First-principles data

Compound & Space group & Case & Theory & Remark & Result \\
\hline
Hf4NiAl & P4/mcc & (101) surface, 6.1 Å film & r²SCAN & - & mean distance to the nearest neighbour 2.638 Å; distance between the film's outermost nuclei 4.638 Å; shortest distance between two atoms 2.508 Å \\
intermetallic Nb$_{3}$MoAl$_{4}$ & I4mm & - & r²SCAN & - & transverse speed of sound in a polycrystal 3.320 km/s; elastic Debye temperature 431.6 K \\
Na3AsS4 & Pmn21 & - & r²SCAN & doubtful & hole mass (harmonic mean over directions) 2.845 m_e \\
Zr$_{3}$AlN (zirconium aluminum nitride) & Cmcm & - & vdW-DF-cx & - & density of states within about 0.4 eV of the Fermi level 0.622 states/eV per atom \\
RhCoP (rhodium cobalt phosphide) & P4/nmm & - & r²SCAN & - & volume 11.8 Å³ per atom \\
As1 Ir1 Te1(010) slab & Pca2$_{1}$ & film 12.3 angstroms in thickness & GGA-PBEsol & - & surface energy 1.05 J/m² \\
intermetallic Nb$_{8}$CuNi$_{3}$Al$_{12}$ & R-3m & - & HSE & doubtful: it includes the strain energy of another functional's geometry & energy of mixing from Nb2CuAl3 and Nb2NiAl3 in the R-3m structure -0.032 meV/atom \\
NaLiZnTe$_{2}$ (sodium lithium zinc telluride) & P3m1 & - & HSE & - & volume 26.5 Å³ per atom \\
P-Ti$_{3}$AlC & - & - & r²SCAN+D3(BJ) & - & density of states within about 0.4 eV of the Fermi level 0.630 states/eV per atom \\
Bi3 Se1 Te2 & P-3m1 & - & HISS & - & calculated gap between filled and empty levels 0.000 eV \\
Cu$_{3}$AgAl$_{4}$O$_{8}$ (copper silver aluminum oxide) & R-3m & - & r²SCAN & - & hole mass (harmonic mean over directions) 1.065 m_e; energy of mixing from CuAlO2 and AgAlO2 in the R-3m structure 12.88 meV/atom \\
NbVN$_{2}$ (niobium vanadium nitride) & Imm2 & (100) facet, film 7.1 angstroms in thickness & r²SCAN & - & density of states within about 0.2 eV of the Fermi level 0.171 states/eV per atom; spin polarisation near the Fermi level 65.13 %; largest spin moment on one atom 1.599 μB \\